{"formula": "MgMn₂AuN", "sg": "#123", "xc": "r²SCAN", "ε_2 at 3 eV excluding the intraband (Drude) term": 10, "ε_2 at 5 eV excluding the intraband (Drude) term": 6.2}
{"formula": "BaRh₄As₁₂", "sg": "#204", "xc": "r²SCAN", "ε_2 at 3 eV excluding the intraband (Drude) term": 28, "ε_2 at 5 eV excluding the intraband (Drude) term": 11}
{"formula": "Ti₃VN₄", "sg": "#221", "xc": "r²SCAN", "ε_2 at 3 eV excluding the intraband (Drude) term": 3.5, "ε_2 at 5 eV excluding the intraband (Drude) term": 7.6}
{"formula": "Sc₈PTe₃S₃", "sg": "#166", "xc": "r²SCAN", "ε_2 at 0.5 eV excluding the intraband (Drude) term": 62, "ε_2 at 0.75 eV excluding the intraband (Drude) term": 31, "ε_2 at 1 eV excluding the intraband (Drude) term": 19, "ε_2 at 1.25 eV excluding the intraband (Drude) term": 12, "ε_2 at 1.5 eV excluding the intraband (Drude) term": 11, "ε_2 at 2 eV excluding the intraband (Drude) term": 11}